1. Hg₂Zn₃Se₂Te₃ (R3m, No. 160): PET-MAD-S 1.6 (machine-learned potential) bulk modulus 47 GPa
2. NaLiLaScTe₄ (P2/m, No. 10): PET-OMat-S (machine-learned potential) bulk modulus 29 GPa
3. SrCaBi₄O₈ (Cm, No. 8): rVV10 bulk modulus 34 GPa
4. Rh₃P₃I₅Cl (P31m, No. 157): LDA bulk modulus 45 GPa
5. MoRuGe (P-6m2, No. 187): PBEsol bulk modulus 255 GPa
6. Ti₂ZnSn (P4/mmm, No. 123): HSEsol bulk modulus 127 GPa
7. Y₂ZrO₅ (Cmcm, No. 63): SevenNet-0 (machine-learned potential) bulk modulus 141 GPa
8. Mg₂SnZnO₄ (Pmm2, No. 25): r2SCAN+rVV10 bulk modulus 122 GPa
9. Cs3RbK2Au3Cl3 (Cm): PBEsol bulk modulus 13 GPa
10. SrMg₂Sn₂ (I4/mmm, No. 139): r²SCAN bulk modulus 37 GPa
11. L12 VNi3 (Pm-3m): HSE06 bulk modulus 203 GPa
12. NiPd2Pt3Sb6 (R-3): MACE-MPA-0 (machine-learned potential) bulk modulus 111 GPa
13. Ti4AsN2S (P-6m2): MACE-MPA-0 (machine-learned potential) bulk modulus 201 GPa
14. ScZnGaIn (Pmmm, No. 47): PBEsol bulk modulus 82 GPa
15. Nb2VW (Fm-3m): PET-OMat-S (machine-learned potential) bulk modulus 192 GPa
16. La₆IrO₁₂ (R-3, No. 148): MACE-MPA-0+D3(BJ) (machine-learned potential) bulk modulus 118 GPa
17. WCu₅Al₄ (P4/mmm, No. 123): SevenNet-l3i5 (machine-learned potential) (remark: doubtful: it relaxed to a cell whose proportions differ from the given one's by over 8%) bulk modulus 130 GPa
18. ScZrRuCo (F-43m, No. 216): HSE06 (remark: doubtful: a missing or small moment may come from starting with too little spin, or none) bulk modulus 164 GPa
19. TiMnAlGa (I4/mmm, No. 139): MACE-MPA-0 (machine-learned potential) bulk modulus 121 GPa
20. BaPdHgIn (R3m, No. 160): HSEsol bulk modulus 48 GPa
21. MgTaCu₂ (Fm-3m, No. 225): PBEsol bulk modulus 143 GPa
22. SrCu₂SiS₄ (I-42m, No. 121): PBEsol bulk modulus 66 GPa
23. Cs₂Ga₂Bi₂O (C2/m, No. 12): PBEsol bulk modulus 22 GPa
24. NbRhPtCu (I-4m2, No. 119): PBEsol bulk modulus 251 GPa